Computed values

crystal & symmetry & case & functional & result \\
\hline
Mn$_{2}$Co & I4/mmm, #139 & - & DFT-r2SCAN & highest magnetic moment on any atom 3.40 Bohr magnetons; net magnetization 0.00 T; magnitude of the spin polarization at the Fermi level 0.00 %; energy gain of the FM state over the most stable alternative spin configuration -183 meV per magnetic atom \\
NdFeO$_{3}$ (neodymium orthoferrite) & Pnma, #62 & (121) slab & r2SCAN+U & surface formation energy 1.28 J m-2 \\
NaCd$_{2}$Bi$_{2}$ & P4/nmm, #129 & - & r2SCAN+rVV10, with independent particles & film k at 193 nm 1.87; film refractive index at 193 nm 0.56 \\
Al2Si2O7 & C2/c & temperature: 300, grain: 1000 & DFT-r2SCAN & largest eigenvalue of κ$_{lat}$ (r2SCAN, phonon BTE, T = 300 K) 23.39 W/mK; average LTC at 300 K excluding isotope scattering, from r2SCAN Boltzmann transport calculations 21.44 W/mK; relative weight of four-phonon processes in the scattering of heat-conducting phonons at 300 K (r2SCAN Boltzmann transport) 8.9 %; Λ$_{50}$ at 300 K (phonon BTE, r2SCAN) 132.2 nm; κ$_{lat}$ along the a axis at 300 K from the phonon Boltzmann equation in r2SCAN 21.37 W/mK; κ$_{ph}$(300 K) parallel to b from the Peierls–Boltzmann equation at the r²SCAN level 19.45 W/mK \\
CaOs$_{2}$Al$_{10}$ & Cmcm, #63 & - & r2SCAN, from the Fermi surface & mean intraband plasma frequency 2.16 eV \\
ordered Mg$_{0.75}$Zn$_{0.25}$Te & P-43m, #215 & temperature: 300 & DFT-HSE06 & BTE-calculated κ$_{latt}$ in the direction of easiest heat flow at 300 K (DFT-HSE06) 11.29 W/mK; directionally averaged lattice thermal conductivity κ$_{L}$ of the isotopically pure crystal at 300 K from the HSE06 phonon BTE 11.73 W/mK; HSE06-BTE ratio of four-phonon to total scattering for heat-conducting modes at T = 300 K 17.0 %; phonon mean free path at 50% cumulative lattice thermal conductivity at 300 K (BTE, HSE06) 196.1 nm; aa component of the lattice thermal conductivity tensor at 300 K (phonon Boltzmann equation, DFT-HSE06) 11.29 W/mK; lattice thermal conductivity κ$_{b}$ at 300 K from HSE06 BTE calculations 11.29 W/mK \\
YSc$_{2}$Te & Cmcm, #63 & (010) slab & r2SCAN+rVV10 & workfunction 3.75 eV \\
La$_{2}$OSeF$_{2}$ & R-3m, #166 & - & DFT-HSE06 & BTE-calculated κ$_{latt}$ in the direction of easiest heat flow at 300 K (DFT-HSE06) 3.26 W/mK \\
Na$_{3}$Co$_{3}$MnO$_{8}$ & R-3m, #166 & - & r2SCAN+U & theoretical minimum direct energy gap 2.50 eV \\
Ba$_{2}$ZnO$_{3}$ & C2/c, #15 & (100) slab & r2SCAN+rVV10 & surface formation energy 0.89 J m-2 \\
In3Se4 & Fd-3m & - & DFT-r2SCAN & bulk modulus B$_{0}$ 52 GPa \\
CuV$_{2}$O$_{6}$ (copper metavanadate) & P-1, #2 & - & r2SCAN+U with independent particles and r2SCAN+U's gap & spread in the absorption edge across light polarizations 0.03 eV; IPA optical dielectric constant 6.04; optical absorption coefficient α at 589 nm 0.53 per μm; photovoltaic efficiency limit for an absorber thickness of 50 nm 7.7 % \\
CsBi$_{5}$S$_{8}$ & C2/m, #12 & - & r2SCAN+rVV10 & shear modulus G 16 GPa; modulus of elasticity 41 GPa \\
ScHf$_{2}$Sn & P4/mmm, #123 & - & DFT-r2SCAN & ΔE$_{f}$ -0.28 eV atom⁻¹ \\
CuGeAsS & R3m, #160 & temperature: 300 & DFT-HSE06 & HSE06 κ$_{ph}$(300 K) along the crystallographic c axis from the Peierls–Boltzmann equation 9.37 W/mK \\
orthorhombic Ca$_{3}$Mn$_{2}$O$_{7}$ & Cmc2$_{1}$, #36 & - & r2SCAN+U & shear modulus G 87 GPa; modulus of elasticity 222 GPa \\
Ba2TiOF6 & Cc & - & DFT-r2SCAN & shear modulus G 30 GPa; modulus of elasticity 77 GPa \\
Rb$_{2}$SiS$_{3}$ & C2/m, #12 & - & phonons at Γ and the response to a field (r2SCAN) & relative permittivity ε$_{r}$ (static, AMSET input) 6.9; effective polar phonon energy 19 meV \\
Zr$_{8}$O$_{3}$N$_{4}$ & R-3m, #166 & - & DFT-r2SCAN & shear modulus G 94 GPa; modulus of elasticity 246 GPa \\
Pb$_{4}$Os$_{6}$O$_{19}$ & I23, #197 & - & DFT-r2SCAN & mean imaginary relative permittivity ε″ due to interband transitions in the 800–2500 nm range 13.3; volume-normalized absorption cross-section of a small spherical particle in water, averaged over λ = 700–1350 nm 7.1 μm² per μm³; volume-normalized absorption cross-section of a small spherical particle in water, averaged over λ = 400–700 nm 18.3 μm² per μm³ \\
Mn$_{2}$CoSn$_{3}$ & Cmmm, #65 & - & DFT-PBEsol & mean spin polarisation of the phonon-limited current 77 %; max. current spin polarization P$_{max}$ over all directions (e–ph scattering only) 88 %; magnitude of the average transport spin polarization (electron–phonon scattering only) 77 %; smallest principal value of the phonon-limited resistivity tensor at 300 K 6.33 micro-ohm cm \\
Sr$_{3}$Sn$_{4}$ & Cmcm, #63 & - & DFT-r2SCAN & density 5.26 g cm⁻³; formation energy ΔE$_{cp}$ relative to the most competing phases 57 meV per atom; cohesive energy of the solid 3.29 eV atom⁻¹; DOS at the Fermi level 0.43 per eV per atom \\
Zn$_{2}$Ge$_{3}$O$_{8}$ & P4$_{3}$32, #212 & - & evGW0 & theoretical band-gap energy 5.58 eV \\
Pt$_{2}$S$_{3}$ (platinum sesquisulfide) & R-3m, #166 & - & r2SCAN+rVV10 & V/N 18.0 Å³ per atom \\
Ti$_{2}$Nb$_{5}$Mo$_{4}$ & I4/mmm, #139 & - & DFT-r2SCAN & intermediate-to-maximum principal plasma frequency ratio 1; fraction of incident solar radiation absorbed by a flat surface 33 %; luminous transmittance in daylight (200 nm film) 0.00 %; negative of the ratio of the real to the imaginary part of the permittivity at 555 nm 0.10; reflectance at 555 nm 58 %; polarization-dependent reflectance difference (555 nm) 1 points \\
Na$_{2}$ZnGeO$_{4}$ & Pc, #7 & - & DFT-HSE06 & BTE-calculated κ$_{latt}$ in the direction of easiest heat flow at 300 K (DFT-HSE06) 8.13 W/mK; increase in lattice thermal conductivity on isotopic purification at 300 K (HSE06) 0.8 % \\
Ni$_{5}$SnSe$_{2}$ & I4/mmm, #139 & - & DFT-r2SCAN & V/N 15.8 Å³ per atom \\
MgTi$_{2}$O$_{2}$(PO$_{4}$)$_{2}$ & P2$_{1}$/c, #14 & - & DFT-HSE06 & ΔE$_{f}$ -2.83 eV atom⁻¹ \\
TlYSe$_{4}$ & P4/nbm, #125 & - & DFT-HSE06 & BTE-calculated κ$_{latt}$ in the direction of easiest heat flow at 300 K (DFT-HSE06) 1.41 W/mK \\
Fe4Ti2O9 & Cc & transition: Néel & r2SCAN+U & energy of the spin-disordered state relative to the magnetically ordered state 46 meV per spin; local magnetic moment size in the magnetically disordered state relative to the ordered state 100 %; pressure change ΔP induced by magnetic disorder 0.6 GPa \\
Mg4ZnS5 & R3m & - & DFT-HSE06 & aa component of the lattice thermal conductivity tensor at 300 K (phonon Boltzmann equation, DFT-HSE06) 20.11 W/mK; lattice thermal conductivity κ$_{b}$ at 300 K from HSE06 BTE calculations 20.11 W/mK; HSE06 κ$_{ph}$(300 K) along the crystallographic c axis from the Peierls–Boltzmann equation 9.97 W/mK; phonon mean free path at 50% cumulative lattice thermal conductivity at 300 K (BTE, HSE06) 55.1 nm; directionally averaged lattice thermal conductivity κ$_{L}$ of the isotopically pure crystal at 300 K from the HSE06 phonon BTE 17.49 W/mK; HSE06-BTE ratio of four-phonon to total scattering for heat-conducting modes at T = 300 K 9.8 % \\
ScInTe$_{3}$ & R3m, #160 & temperature: 600, bands: hse06, carriers: electrons, doping: 19 & strained cells' stresses (r2SCAN+rVV10) & longitudinal elastic constant c$_{l}$ (input to AMSET) 53 GPa \\